Calculated properties

| Crystal | Space group | System | Functional | Remark | Result |
|---|---|---|---|---|---|
| layered hexagonal (held flat) AlN with Mg on 25% of the cation sites and Zr on 25% of the cation sites, with the dopants filling adjacent basal planes in turn | - | stress-free, Al24Mg12Zr12N48 cell | HSE06 on r2SCAN+rVV10 geometries | this method missed its lab check | calculated VBM–CBM gap (counting any defect levels) 2.87 eV |
| 4H-SiC | P63mc | pair made of F on the C site and a Si-on-C antisite defect, 4H polytype, charge 0, spin 1/2, on the quasi-cubic site of C and the quasi-cubic site of C, about C1 symmetry, nucleus: Si with 2 C at 1.88 to 1.91 Å and 2 Si at 2.21 to 2.45 Å, 3.21 Å from the atom with the most spin | PBEsol on HSE06 geometries | - | ∫(ρ↑ − ρ↓) dV over the atom's Voronoi cell 0.067 electrons |